formula  case  theory  remark  thermochemical threshold at 0 K [eV]
the gas-phase dissociative ionization e⁻ + PhCN → Ph⁺ + CN + 2 e⁻  parent molecule: benzonitrile  r2SCAN-D4//ωB97X-D3(BJ)  -  13.83
reaction MoOBr$_2$(g) + e⁻ → MoOBr⁺(g) + Br⁻(g) + e⁻  -  ωB97M-V//ωB97X-D3(BJ)  not checked against measurements  8.66
gas-phase dissociative electron attachment e⁻ + Zr(CH2tBu)Cl3 → ZrCl3⁻ + CH2tBu  -  PBE0-D3(BJ)//ωB97X-D3(BJ)  not checked against measurements; a ground state's spin is unsure  1.55
gas-phase ion-pair formation e⁻ + SeMe(SH) → Se(SH)⁻ + CH3⁺ + e⁻  -  r2SCAN-D4//ωB97X-D3(BJ)  not checked against measurements  10.46
the gas-phase dissociative electron attachment e⁻ + Zn(GeH3)Cl → Zn(GeH3) + Cl⁻  -  CCSD(T)//ωB97X-D3(BJ)  not checked against measurements  1.08
the gas-phase dissociative ionization e⁻ + BF3(NHMe2) → BF2(NHMe2) + F⁺ + 2 e⁻  -  ωB97M-V//ωB97X-D3(BJ)  not checked against measurements  24.88
gas-phase electron-impact dissociative ionization NiOCl + e⁻ → Cl⁺ + NiO + 2e⁻  -  PBE0-D3(BJ)//ωB97X-D3(BJ)  not checked against measurements  16.65
MoO$_2$⁻ formation by electron attachment to gas-phase MoO$_2$Br with loss of a neutral bromine atom  -  PBE0-D3(BJ)//ωB97X-D3(BJ)  not checked against measurements  1.86
electron-impact cracking of SnH$_3$Cl gas to SnH$_3$⁺ + Cl + 2e⁻  -  B2GP-PLYP-D3(BJ)//ωB97X-D3(BJ)  not checked against measurements  11.48
the gas-phase dissociative ionization e⁻ + Si(NSi2H6) → Si⁺ + NSi2H6 + 2 e⁻  -  CCSD(T)//ωB97X-D3(BJ)  not checked against measurements  12.65
reaction SiH$_3$(g) + e⁻ → SiH$_2$(g) + H⁻(g)  -  r2SCAN-D4//ωB97X-D3(BJ)  not checked against measurements  2.54
process e⁻ + Ir(OH)$_2$ → Ir(OH) + OH⁻ (dissociative attachment, gas phase)  -  B2GP-PLYP-D3(BJ)//ωB97X-D3(BJ)  not checked against measurements; a ground state's spin is unsure  2.17
the gas-phase ion-pair formation e⁻ + LaOF → LaF⁺ + O⁻ + e⁻  -  B2GP-PLYP-D3(BJ)//ωB97X-D3(BJ)  not checked against measurements  11.50
gas-phase dissociative electron attachment e⁻ + InF3(NHMe2) → InF3⁻ + HNMe2  -  r2SCAN-D4//ωB97X-D3(BJ)  not checked against measurements  -0.89
gas-phase ion-pair formation e⁻ + disilazane → NSi2H6⁺ (rearranged) + H⁻ + e⁻  -  CCSD(T)//ωB97X-D3(BJ)  not checked against measurements  9.74
gas-phase dissociative ionization e⁻ + FeCp(OH) → Fe(OH)⁺ + Cp + 2 e⁻  -  ωB97M-V//ωB97X-D3(BJ)  not checked against measurements  11.17